DFT results

At the hybrid DFT (HSE06) level, OSc₃ (P6₃22, no. 182) shows an electronic density of states near the Fermi level (within about 0.4 eV) of 0.827 states/eV per atom.
According to hybrid DFT (HSE06), AgScTe₂ (P-3m1, no. 164) has a cell volume per atom of 27 Å³/atom.
According to DFT (PBEsol), Cu₆NiSc₂ (C2/m, no. 12) has a cell volume per atom of 13 Å³/atom.
According to SevenNet-l3i5+D3(BJ) (machine-learned potential), Br₄H₄O₃SZr₄ (R3m, no. 160) has a Voigt–Reuss–Hill shear modulus of 18.05 GPa, a VRH Young's modulus of 46.33 GPa, an elastic constant C11 of 175.5 GPa, an elastic constant C12 of 91.11 GPa, an elastic constant C13 of 1.23 GPa and an elastic constant C33 of 11.01 GPa.
At the DD-RSH-CAM level, Cd₃Mg₃SSe₅ (Cm, no. 8) shows a theoretical largest eigenvalue gap in the neighborhood of the Fermi level of 3.190 eV and a theoretical energy gap between occupied and unoccupied states of 3.190 eV.
At the DFT (PBEsol) level, Cu₂PtZn₃ (P-3m1, no. 164) (remark: doubtful) shows an electronic density of states near the Fermi level (within about 0.4 eV) of 0.286 states/eV per atom.
At the DFT (PBEsol) level, a neutral missing Mg atom in HfIn₂MgO₆ (R3, no. 146) (40-atom host supercell) shows a cell spin magnetic moment of 2 μ_B and a largest atomic spin magnetic moment of 0.300 μ_B.
According to DFT (PBEsol), a neutral In vacancy (site 2 of 2) in MoPt12In3 (P4/mmm) (32-atom cell) has an electronic density of states near the Fermi level (within about 0.4 eV) of 0.721 states/eV per atom.
According to DFT (r2SCAN), CdCu₃La₂Sn₄ (P-4m2, no. 115) (remark: doubtful) has an electronic density of states near the Fermi level (within about 0.4 eV) of 0.284 states/eV per atom.
According to DFT (PBEsol), BaAu4Bi (F-43m) has a VRH Poisson's ratio of 0.380.
According to hybrid DFT (HSE06), Bi incorporated on the Cd sublattice in stannite-type copper cadmium tin sulfide (1/4 substitution) (remark: doubtful: it includes the strain energy of another functional's geometry) has a substitution energy of 2.9 eV.
At the hybrid DFT (HSE06) level, the (110) surface of Cs2AgRhF6 (Fm-3m) (6.2 Å film) shows a mean nearest-neighbour (NN) spacing of 2.199 Å, a geometric slab thickness excluding atomic radii of 5.486 Å and a shortest interatomic distance of 1.940 Å.
According to BEEF-vdW, Au₂Nb (Cmmm, no. 65) has an electronic density of states near the Fermi level (within about 0.4 eV) of 0.417 states/eV per atom.
According to DFT (r2SCAN), the (010) surface of Sr5CaZn6 (Cmmm) (8.0 Å film) has a γ_surf of 0.6 J m-2.
At the r²SCAN+rVV10 level, As incorporated on the Se sublattice (next to 1 Mo and 2 Ti) in a sheet of MoSe₄Ti (doped with 12.5% arsenic) (remark: doubtful) shows a workfunction of 5.6 eV.
At the HLE17 level, Li2UBr6 (P-31c) (remark: not the ground state; doubtful) shows a theoretical energy band gap of 0.0 eV.
According to HSE12s, the Ag₂GeMgO₄ (100) surface (I-4, no. 82) (5.0 Å thick) (remark: doubtful: it includes the strain energy of another functional's geometry) has a γ_surf of 0.9 J m-2.
According to DFT (r2SCAN), a neutral Ti-on-Al antisite defect (site 1 of 3) in Al₃Cu₂Ti (Pm, no. 6) (24-atom simulation cell, with respect to the elemental phases) has an E_form of 0.3 eV.
According to hybrid DFT (HSE06), vanadium incorporated on the Ta sublattice in tantalum pentoxide (Cmmm, no. 65) (1/8 substitution) has a unit cell dimension a of 3.806 Å, a unit cell dimension b of 12.83 Å, a unit cell dimension c of 3.881 Å, an average bond length at the dopant site (6 nearest neighbors) of 1.918 Å and a relative change in volume per atom of -1.384 %.
At the DFT (PBEsol) level, Sb incorporated on the Ga sublattice in GaNTi₂ (P6₃/mmc, no. 194) (1/8 substitution) shows a substitution energy of 0.4 eV.
At the HSEsol level, the tungsten digermanide (101) surface (I4/mmm, no. 139) (15.3 Å thick) shows a workfunction of 5.0 eV.
At the r²SCAN+SOC level, the (010) surface of Ag2ZnSiS4 (Pmn21) (13.8 Å film) shows an ionization potential (IP) of 5.5 eV.
According to DFT (LDA), CoNiCu3Al5 (P4mm) has an electronic density of states near the Fermi level (within about 0.2 eV) of 0.277 states/eV per atom, an electron spin polarization in an energy window around EF of -12.16 % and a largest atomic spin magnetic moment of 0.463 μ_B.
At the MACE-MPA-0 (machine-learned potential) level, Ge substituting for In in famatinite-type InGa3P4 (I-42m) (1 in 4) shows a substitution energy of 0.8 eV.